{"compound": "amorphous HfO₂ with 6.7×10¹⁴ OH/cm²", "system": "reaction [C4H10N]* + HfCp(NMe2)3 → NMe2* + [C4H10N]Hf(C5H5)(NMe2)2 (HfCp(NMe2)3 = (cyclopentadienyl)tris(dimethylamido)hafnium) at a full inhibitor layer of butylamine (bound by BuNH2 + OH* → C4H10N* + H2O; 4.2 per nm²), less one molecule per cell,, 1.19 nm² cell, gas at 10 Pa", "method": "transition-state theory on rev-vdW-DF2//r²SCAN+rVV10", "remark": "not checked against measurements; from a constrained structure, not a true saddle; in the adsorbed product the ligand only bridges to the surface; one patch of a glass that a learned potential made; the constraint may raise the top; with estimated vibrations", "log10(net TOF / s⁻¹) at 150 °C, without competing reactions": -17.1, "log10(net TOF / s⁻¹) at 250 °C, without competing reactions": -15.2, "log10(net TOF / s⁻¹) at 350 °C, without competing reactions": -13.9}
{"compound": "amorphous SiO2 with 4.1 OH per nm²", "system": "reaction O-H* + SiMe3(NMe2) → O-SiMe3* + HNMe2 (SiMe3(NMe2) = (dimethylamino)trimethylsilane), 1.45 nm² cell, gas at 10 Pa", "method": "transition-state theory on optB88-vdW//r²SCAN+rVV10", "remark": "r2SCAN+rVV10 missed its lab check on sticking probabilities; one patch of a glass that a learned potential made; the saddle may be that of another motion; the slab has a lower form", "log10(net TOF / s⁻¹) at 150 °C, without competing reactions": 2.6, "log10(net TOF / s⁻¹) at 250 °C, without competing reactions": 2.0, "log10(net TOF / s⁻¹) at 350 °C, without competing reactions": 1.2, "log10(net TOF / s⁻¹) at 450 °C, without competing reactions": 0.7}
{"compound": "bare TiN(100)", "system": "reaction [C2H2N3]* + MoCl5 → Cl* + [C2H2N3]MoCl4* at a full inhibitor layer of 1,2,4-triazole (bound by triazole → C2H2N3* + ½ H2; 5.6 per nm²), 1.78 nm² cell, gas at 10 Pa", "method": "transition-state theory on r²SCAN+rVV10", "remark": "not checked against measurements; from a constrained structure, not a true saddle; the final products' energy is unknown; with estimated vibrations", "log10(net TOF / s⁻¹) at 250 °C, without competing reactions": -35.4, "log10(net TOF / s⁻¹) at 400 °C, without competing reactions": -28.0, "log10(net TOF / s⁻¹) at 550 °C, without competing reactions": -23.3}
{"compound": "bare (0001) face of ruthenium", "system": "reaction Hf(NMe2)4 → C8H23HfN4* + H* (by C-H scission; Hf(NMe2)4 = tetrakis(dimethylamido)hafnium) at a full inhibitor layer of methoxytrimethylsilane (bound by SiMe3(OMe) → SiC4H11O* + ½ H2; 2.5 per nm²), less one molecule per cell,, 1.57 nm² cell, gas at 10 Pa", "method": "transition-state theory on r²SCAN+rVV10", "remark": "not checked against measurements; a higher saddle may lie on the way; an unconfirmed saddle; assumes that the H is carried off; no path to this product was searched; the inhibitors move aside, over an unknown barrier; with estimated vibrations", "log10(net TOF / s⁻¹) at 150 °C, without competing reactions": 4.1, "log10(net TOF / s⁻¹) at 250 °C, without competing reactions": 4.1, "log10(net TOF / s⁻¹) at 350 °C, without competing reactions": 4.0}
{"compound": "a-Si₃N₄ with an areal density of 4.3 per nm² for NH₂ and 4.3 per nm² for NH", "system": "reaction Ru(tmm)(CO)3 → Ru(tmm)(CO)2* + CO (Ru(tmm)(CO)3 = tricarbonyl(trimethylenemethane)ruthenium) at a full inhibitor layer of acetic acid (bound by AcOH + NH2* → C2H3O2* + NH3; 4.3 per nm²), less one molecule per cell,, 1.16 nm² cell, gas at 10 Pa", "method": "transition-state theory on rev-vdW-DF2//r²SCAN+rVV10", "remark": "not checked against measurements; its edge-sharing tetrahedra may be unusually reactive; one patch of a glass that a learned potential made; the slab has a lower form; with estimated vibrations", "log10(net TOF / s⁻¹) at 150 °C, without competing reactions": -15.1, "log10(net TOF / s⁻¹) at 250 °C, without competing reactions": -12.3, "log10(net TOF / s⁻¹) at 350 °C, without competing reactions": -10.3}
{"compound": "bare Co(0001)", "system": "reaction Hf(NMe2)4 → C8H23HfN4* + H* (by C-H scission; Hf(NMe2)4 = tetrakis(dimethylamido)hafnium) at a full inhibitor layer of 3-hexyne (bound by hexyne → C6H9* + ½ H2; 3.4 per nm²), 1.47 nm² cell, gas at 10 Pa", "method": "transition-state theory on r²SCAN+rVV10", "remark": "not checked against measurements; a higher saddle may lie on the way; a product has no bond to the surface, and might desorb; assumes that the H is carried off; with estimated vibrations", "log10(net TOF / s⁻¹) at 150 °C, without competing reactions": -23.8, "log10(net TOF / s⁻¹) at 250 °C, without competing reactions": -20.3, "log10(net TOF / s⁻¹) at 350 °C, without competing reactions": -17.8}
{"compound": "bare W(110)", "system": "reaction [C7H5O]* + Hf(NMe2)4 → NMe2* + [C7H5O]Hf(NMe2)3* (Hf(NMe2)4 = tetrakis(dimethylamido)hafnium) at a full inhibitor layer of benzaldehyde (bound by benzaldehyde → C7H5O* + ½ H2; 2.0 per nm²), 1.48 nm² cell, gas at 10 Pa", "method": "transition-state theory on optB88-vdW//r²SCAN+rVV10", "remark": "not checked against measurements; an unconfirmed saddle; the product can fall back, so it assumes a further step that takes 1 s; with estimated vibrations", "log10(net TOF / s⁻¹) at 150 °C, without competing reactions": -5.6, "log10(net TOF / s⁻¹) at 250 °C, without competing reactions": -7.4, "log10(net TOF / s⁻¹) at 350 °C, without competing reactions": -9.3}
{"compound": "amorphous Al₂O₃ with 7.2×10¹⁴ OH/cm²", "system": "reaction [C5H7O2]* + Mo(NtBu)2(NMe2)2 → NMe2* + [C5H7O2]Mo(NtBu)2(NMe2)* (Mo(NtBu)2(NMe2)2 = bis(tert-butylimido)bis(dimethylamido)molybdenum) at a full inhibitor layer of acetylacetone (enol) (bound by Hacac + OH* → C5H7O2* + H2O; 3.6 per nm²), less one molecule per cell,, 1.11 nm² cell, gas at 10 Pa", "method": "transition-state theory on rev-vdW-DF2//r²SCAN+rVV10", "remark": "not checked against measurements; a lower path may exist; crowded by its periodic images; one patch of a glass that a learned potential made; the product can fall back, so it assumes a further step that takes 1 s; the slab has a lower form; with estimated vibrations", "log10(net TOF / s⁻¹) at 150 °C, without competing reactions": -30.8, "log10(net TOF / s⁻¹) at 250 °C, without competing reactions": -28.5, "log10(net TOF / s⁻¹) at 350 °C, without competing reactions": -27.2}
{"compound": "wurtzite CoO(0001) with 5.7 bridging OH per nm² (a model of native cobalt oxide)", "system": "reaction O-H* + Hf(NMe2)4 → O-Hf(NMe2)3* + HNMe2 (Hf(NMe2)4 = tetrakis(dimethylamido)hafnium) at a full inhibitor layer of acetylacetone (enol) (bound by Hacac + OH* → C5H7O2* + H2O; 2.8 per nm²), 1.40 nm² cell, gas at 10 Pa", "method": "transition-state theory on HSE06-D3(BJ)//r²SCAN+rVV10", "remark": "not checked against measurements; from a constrained structure, not a true saddle; the true top may be higher; with estimated vibrations", "log10(net TOF / s⁻¹) at 150 °C, without competing reactions": -18.8, "log10(net TOF / s⁻¹) at 250 °C, without competing reactions": -16.3, "log10(net TOF / s⁻¹) at 350 °C, without competing reactions": -14.5}
{"compound": "Mo(110), with half a layer of O in threefold hollows (2×1)", "system": "reaction SiMe3(NMe2) → SiMe3* + NMe2* (SiMe3(NMe2) = (dimethylamino)trimethylsilane), 1.12 nm² cell, gas at 10 Pa", "method": "transition-state theory on optB88-vdW//r²SCAN+rVV10", "remark": "r2SCAN+rVV10 missed its lab check on sticking probabilities; the product can fall back, so it assumes a further step that takes 1 s", "log10(net TOF / s⁻¹) at 150 °C, without competing reactions": -0.5, "log10(net TOF / s⁻¹) at 250 °C, without competing reactions": -1.1, "log10(net TOF / s⁻¹) at 350 °C, without competing reactions": -2.9, "log10(net TOF / s⁻¹) at 450 °C, without competing reactions": -4.6}
{"compound": "hydroxylated m-ZrO₂(1̄11) with 4.5 × 10¹⁴ bridging OH/cm²", "system": "reaction O-H* + MoO2Cl2 → O-MoO2Cl* + HCl at a full inhibitor layer of bis(dimethylamino)dimethylsilane (bound by SiMe2(NMe2)2 + H* → SiC4H12N* + C2H7N; 2.3 per nm²), less one molecule per cell,, 1.33 nm² cell, gas at 10 Pa", "method": "transition-state theory on optB88-vdW//r²SCAN+rVV10", "remark": "not checked against measurements; from a constrained structure, not a true saddle; the true top may be higher; with estimated vibrations", "log10(net TOF / s⁻¹) at 250 °C, without competing reactions": 4.2, "log10(net TOF / s⁻¹) at 400 °C, without competing reactions": 4.2, "log10(net TOF / s⁻¹) at 550 °C, without competing reactions": 4.1}
{"compound": "amorphous WO3 with 4.1 OH per nm² (a model of tungsten's native oxide)", "system": "reaction O-H* + MoO2Cl2 → O-MoO2Cl* + HCl at a full inhibitor layer of (dimethylamino)trimethylsilane (bound by SiMe3(NMe2) + H* → SiC3H9* + C2H7N; 2.7 per nm²), 1.46 nm² cell, gas at 10 Pa", "method": "transition-state theory on rev-vdW-DF2//r²SCAN+rVV10", "remark": "not checked against measurements; from a constrained structure, not a true saddle; one patch of a glass that a learned potential made; the products lie above the transition state; with estimated vibrations", "log10(net TOF / s⁻¹) at 250 °C, without competing reactions": -13.2, "log10(net TOF / s⁻¹) at 400 °C, without competing reactions": -10.0, "log10(net TOF / s⁻¹) at 550 °C, without competing reactions": -8.2}
{"compound": "bare (111) face of copper", "system": "reaction Hhfac → C5HF6O2* + H* (by C-H scission; Hhfac = hexafluoroacetylacetone (enol)), 0.88 nm² cell, gas at 10 Pa", "method": "transition-state theory on rev-vdW-DF2//r²SCAN+rVV10", "remark": "this method missed its lab check on sticking probabilities; assumes that the H is carried off; with estimated vibrations", "log10(net TOF / s⁻¹) at 150 °C, without competing reactions": -12.9, "log10(net TOF / s⁻¹) at 250 °C, without competing reactions": -10.5, "log10(net TOF / s⁻¹) at 350 °C, without competing reactions": -8.8, "log10(net TOF / s⁻¹) at 450 °C, without competing reactions": -7.5}
{"compound": "amorphous TiO₂ with 4.1×10¹⁴ OH/cm²", "system": "reaction C2H5O* + H2O → EtOH + OH* at a full inhibitor layer of ethanol (bound by EtOH + OH* → C2H5O* + H2O; 4.1 per nm²), 1.46 nm² cell, gas at 10 Pa", "method": "transition-state theory on HSE06-D3(BJ)//r²SCAN+rVV10", "remark": "r2SCAN+rVV10 missed its lab check on layers' densities and losses; one patch of a glass that a learned potential made; the loss may only thin the layer", "log10(net TOF / s⁻¹) at 150 °C, without competing reactions": 0.3, "log10(net TOF / s⁻¹) at 250 °C, without competing reactions": 0.3, "log10(net TOF / s⁻¹) at 350 °C, without competing reactions": 0.4, "log10(net TOF / s⁻¹) at 450 °C, without competing reactions": 0.5}
{"compound": "wurtzite-phase ZnO(0001) hydroxylated to a coverage of 5.6 bridge-bonded OH per nm²", "system": "reaction aniline → NHPh* + H* (by N-H scission), 1.08 nm² cell, gas at 10 Pa", "method": "transition-state theory on optB88-vdW//r²SCAN+rVV10", "remark": "r2SCAN+rVV10 missed its lab check on sticking probabilities; includes a rearrangement of the surface; the polar slab has an unscreened field; the product can fall back, so it assumes a further step that takes 1 s", "log10(net TOF / s⁻¹) at 150 °C, without competing reactions": -3.8, "log10(net TOF / s⁻¹) at 250 °C, without competing reactions": -3.4, "log10(net TOF / s⁻¹) at 350 °C, without competing reactions": -4.8, "log10(net TOF / s⁻¹) at 450 °C, without competing reactions": -6.1}
{"compound": "AlN(0001), with NH2 on three in four of the top Al atoms and NH3 on the rest", "system": "reaction N-H* + RuCp2 → N-Ru(C5H5)* + CpH (RuCp2 = bis(cyclopentadienyl)ruthenium), 1.00 nm² cell, gas at 10 Pa", "method": "transition-state theory on HSE06-D3(BJ)//r²SCAN+rVV10", "remark": "r2SCAN+rVV10 missed its lab check on sticking probabilities; the polar slab has an unscreened field", "log10(net TOF / s⁻¹) at 150 °C, without competing reactions": -37.0, "log10(net TOF / s⁻¹) at 250 °C, without competing reactions": -29.8, "log10(net TOF / s⁻¹) at 350 °C, without competing reactions": -24.9, "log10(net TOF / s⁻¹) at 450 °C, without competing reactions": -21.4}